{"formula": "a-HfO2 (6.7 OH/nm²)", "case": "reaction [C4H9S]* + HfCpCl3 → Cl* + [C4H9S]Hf(C5H5)Cl2 (HfCpCl3 = trichloro(cyclopentadienyl)hafnium) at a full inhibitor layer of butanethiol (bound by BuSH + OH* → C4H9S* + H2O; 3.3 per nm²), 10 Pa gas pressure, 1.19 nm² cell", "xc": "transition-state theory on HSE06-D3(BJ)//r2SCAN+rVV10", "remark": "not checked against measurements; from a constrained structure, not a true saddle; in the adsorbed product the ligand only bridges to the surface; one patch of a glass that a learned potential made; the constraint may raise the top; the products lie above the transition state; with estimated vibrations", "log10 of the site-normalized net reaction rate in s⁻¹ at 150 °C, with competing channels neglected": -1.6, "log10 of the site-normalized net reaction rate in s⁻¹ at 250 °C, with competing channels neglected": 0.9, "log10 of the site-normalized net reaction rate in s⁻¹ at 350 °C, with competing channels neglected": 0.7}